DFT results

With r2SCAN+rVV10, we obtain for the band of the S-H stretch of SH bonded to Hf (one mode per cell) at the reacting site after the step O-HfI3* + H2S → O-HfI2(SH)* + HI (earlier: HfI4 binds at O-H and loses I as HI) on hydroxylated (101) face of α-cristobalite SiO₂ with 4.9 OH nm⁻² present as single silanols (simulation cell of 1.6 nm²) (remark: such values missed their lab check in r2SCAN+rVV10; the product may have lower forms) a harmonic vibrational wavenumber ν̃ of 2652 cm⁻¹, a band position with Morse anharmonic correction of 2544 cm⁻¹ and a harmonic band position after H → D exchange of 1903 cm⁻¹.